Simulation summary

With PBE+D3(BJ), we obtain for InGaSSe (P-6m2) (-2% uniaxial strain parallel to [1-100]) an a of 3.755 Å, a c lattice constant of 16.18 Å, a density of 4.905 g/cc, a ⟨d_NN⟩ of 2.495 Å, a minimum distance from In to its nearest neighbors of 2.604 Å and a longest In bond length in the first coordination shell of 2.776 Å.

Calculations on ZrNbW2N4 (Pmm2) (biaxially strained by -1.5% in the (001) plane, cell otherwise fixed) with PET-OMat-S (machine-learned potential) yield a strain-induced change in total energy of 12.12 meV per atom and an average in-plane stress (σ_xx + σ_yy)/2 (tensile > 0) of -12.37 GPa.

Calculations on In4P3As (Amm2) with LDA yield an a of 4.153 Å, a b-axis lattice constant of 8.308 Å, a c lattice constant of 11.75 Å, a density of 5.138 g/cc and a ⟨d_NN⟩ of 2.532 Å.

With r²SCAN, we obtain for Li3NbO4 (Pnma) a density of 3.201 g/cc, a ⟨d_NN⟩ of 1.885 Å, an a of 11.03 Å, a b-axis lattice constant of 6.490 Å, a c lattice constant of 5.151 Å and an average of the 4 shortest interatomic distances from the Nb site of 1.854 Å.

With PBEsol, we obtain for RuPd2NiGe2 (P-4m2) an enthalpy of formation of -0.3 eV/atom.

With LAK, we obtain for Al2NP (R3m) (+2% uniaxial strain parallel to [1-100]) (remark: doubtful: the gap is so narrow that the bands may be crossed or inverted) a calculated minimum direct band gap of 0.048 eV.

Experiment gives unstrained ZnSe (F-43m) a band gap of 2.58 eV (298 K, direct). With GW (G₀W₀@PBE), we obtain for zinc-blende ZnSe (F-43m) (biaxially strained by +1% in the (001) plane) a calculated minimum direct band gap of 2.268 eV.

With LDA, we obtain for NaLa2FeO6 (R-3) a net spin moment of 0.3 μB per atom.

Calculations on W2SSe3 (P3m1) with GFN1-xTB (tight binding) yield a calculated bandgap energy of 1.4 eV.

With PBE, we obtain for In6N5P (Cm) a density of 6.226 g/cc, a ⟨d_NN⟩ of 2.219 Å, an a of 13.57 Å, a b-axis lattice constant of 3.678 Å, a c lattice constant of 8.759 Å and an angle β between the conventional lattice vectors a and c of 105.4 degrees.

Calculations on HfZr2N3 (P21/m) with r²SCAN yield an enthalpy of formation of -1.9 eV/atom.

Calculations on CdSnSeTe (R3m) with PET-OMat-S (machine-learned potential) yield an enthalpy of formation of -0.4 eV/atom.